Computed values

1. intermetallic Cu₁₄ZnIn (space group No. 123), neutral missing copper atom (VCu) (site 5 of 5), 32-atom supercell, elemental reference states: DFT-r2SCAN formation energy 0.93 eV
2. Ga₃NAs₂ (space group No. 20), neutral missing arsenic atom (VAs) (site 2 of 2), 24-atom supercell, elemental reference states: DFT-HSE06 (remark: doubtful: it includes the strain energy of another functional's geometry) formation energy 2.77 eV
3. intermetallic Mg₅Pd (space group No. 123), neutral missing palladium atom (VPd), 24-atom simulation cell, Pd-rich chemical potentials: DFT-PBEsol formation energy 1.67 eV
4. antiperovskite La₃PbC, neutral missing lead atom (VPb), 40-atom supercell, elemental reference states: SCAN (remark: doubtful: it includes the strain energy of another functional's geometry) formation energy 4.31 eV
5. ZrTi₃NbN₅ (zirconium titanium niobium nitride) (space group No. 160), neutral missing titanium atom (VTi) (site 3 of 3), 40-atom supercell, elemental reference states: PET-MAD-S 1.6 (machine-learned potential) (remark: doubtful: the cells may differ in a second way, such as a distortion that only some of them made, so their differences needn't come from the stated change) formation energy 2.83 eV
6. Ca₂RhNi₃Sb₄ (calcium rhodium nickel antimonide) (space group No. 115), neutral missing antimony atom (VSb) (site 3 of 3), 30-atom supercell, elemental reference states: DFT-HSE06 (remark: doubtful: it includes the strain energy of another functional's geometry) formation energy 3.30 eV
7. Mg₃ZnAl₃Ge₂ (magnesium zinc aluminum germanide) (space group No. 157), neutral missing aluminum atom (VAl), 27-atom supercell, elemental reference states: r2SCAN+SOC (remark: doubtful: it includes the strain energy of another functional's geometry) formation energy 0.33 eV
8. intermetallic NiAgCu₂Al₆ (space group No. 8), neutral missing aluminum atom (VAl) (site 5 of 6), 30-atom supercell, elemental reference states: DFT-PBEsol formation energy 0.78 eV
9. TaNb₂SiC₄ (space group No. 156), neutral missing tantalum atom (VTa), 32-atom supercell, elemental reference states: DFT (LDA) (remark: doubtful: it includes the strain energy of another functional's geometry) formation energy 4.54 eV
10. IrPd₂Te₆ (iridium palladium telluride) (space group No. 162), neutral missing tellurium atom (VTe), 27-atom supercell, elemental reference states: DFT-PBEsol formation energy 2.12 eV
11. In2Al2NP3 (space group Pmm2), neutral N-on-P antisite (site 1 of 2), 32-atom cell, from the pure elements: DFT-HSE06 (remark: doubtful: it includes the strain energy of another functional's geometry) formation energy 0.48 eV
12. Ag₂Ti₂HfS₆ (silver titanium hafnium sulfide) (space group No. 162), neutral missing sulfur atom (VS), 33-atom supercell, elemental reference states: DFT-r2SCAN formation energy 2.76 eV
13. Ge₁₁Si (space group No. 146), neutral missing germanium atom (VGe) (site 6 of 7), 48-atom simulation cell, Si-rich chemical potentials: AM05 (remark: doubtful: it includes the strain energy of another functional's geometry) formation energy 2.28 eV
14. Ti₄O (titanium oxide) (space group No. 47), neutral missing oxygen atom (VO) (site 1 of 3), 30-atom simulation cell, Ti-rich chemical potentials: PET-OMat-S (machine-learned potential) formation energy 0.03 eV
15. intermetallic Zn₁₃Al₂ (space group No. 166), neutral missing zinc atom (VZn) (6-fold site), 30-atom simulation cell, Al-rich chemical potentials: PET-OMat-S (machine-learned potential) formation energy 0.42 eV
16. intermetallic Ba₂Pt₃ (space group No. 15), neutral missing platinum atom (VPt) (site 2 of 2), 30-atom simulation cell, Ba-rich chemical potentials: r2SCAN+SOC (remark: doubtful: it includes the strain energy of another functional's geometry) formation energy 0.42 eV
17. SrZn3Ga2 (space group P6/mmm), neutral Zn-on-Ga antisite, 36-atom cell, from the pure elements: MACE-MPA-0 (machine-learned potential) formation energy -0.03 eV
18. BaCuCrAs₂ (barium copper chromium arsenide) (space group No. 119), neutral missing chromium atom (VCr), 25-atom supercell, elemental reference states: DFT-PBEsol formation energy 0.24 eV
19. Y₃Ir₇B₂ (yttrium iridium boride) (space group No. 12), neutral missing boron atom (VB), 36-atom supercell, elemental reference states: PET-MAD-S 1.6 (machine-learned potential) formation energy 1.88 eV
20. Y₂Sc₃InN₆ (yttrium scandium indium nitride) (space group No. 25), neutral missing yttrium atom (VY) (site 1 of 2), 24-atom supercell, elemental reference states: vdW-DF (remark: doubtful: it includes the strain energy of another functional's geometry) formation energy 8.56 eV
21. Al₇P₄As₂Sb (space group No. 160), neutral arsenic-on-aluminum antisite (AsAl) (site 7 of 7), 56-atom supercell, elemental reference states: DFT (LDA) (remark: doubtful: it includes the strain energy of another functional's geometry) formation energy 2.36 eV
22. Ti6NiAl2 (space group P-62m), neutral Ti vacancy (13-fold site), 27-atom cell, from the pure elements: DFT-PBEsol formation energy 2.66 eV
23. EuBi₂O₄Cl (space group No. 123), neutral missing europium atom (VEu), 32-atom supercell, elemental reference states: DFT-PBEsol formation energy 11.52 eV
24. intermetallic Ir₂Rh₉Pt (space group No. 123), neutral missing rhodium atom (VRh) (site 4 of 4), 48-atom supercell, elemental reference states: BLYP (remark: doubtful: it includes the strain energy of another functional's geometry) formation energy 0.37 eV
25. Zr₅RuSb₃ (zirconium ruthenium antimonide) (space group No. 193), neutral missing antimony atom (VSb), 36-atom supercell, elemental reference states: optB88-vdW (remark: doubtful: it includes the strain energy of another functional's geometry) formation energy 2.68 eV
26. In₂GaN₃ (indium gallium nitride) (space group No. 146), neutral missing gallium atom (VGa) (site 2 of 2), 24-atom supercell, elemental reference states: DFT-PBEsol formation energy 7.26 eV
27. SbAsO₃, neutral missing antimony atom (VSb) in a sheet, 30-atom supercell, elemental reference states: DFT-r2SCAN formation energy 4.36 eV
28. Sr8ZnBi5 (space group I-4), neutral Sr interstitial, 28-atom cell, from the pure elements: DFT-r2SCAN (remark: doubtful: a label or description may not fit the structure that was computed) formation energy 1.24 eV
29. Ni₆Zn₂C (nickel zinc carbide) (space group No. 225), neutral nickel-on-zinc antisite (NiZn), 36-atom supercell, elemental reference states: DFT-PBEsol formation energy 1.47 eV
30. intermetallic WPd₁₂ (space group No. 204), neutral tungsten-on-palladium antisite (WPd), 26-atom simulation cell, W-rich chemical potentials: DFT-HSE06 (remark: doubtful: it includes the strain energy of another functional's geometry) formation energy 0.15 eV
31. Y₄C₂Te (space group No. 11), neutral missing yttrium atom (VY) (14-fold site), 28-atom supercell, elemental reference states: DFT-HSE06 (remark: doubtful: it includes the strain energy of another functional's geometry) formation energy 2.51 eV
32. Mg₂ZrO₄ (magnesium zirconium oxide) (space group No. 227), neutral missing oxygen atom (VO), 28-atom supercell, elemental reference states: MACE-MPA-0 (machine-learned potential) formation energy 6.63 eV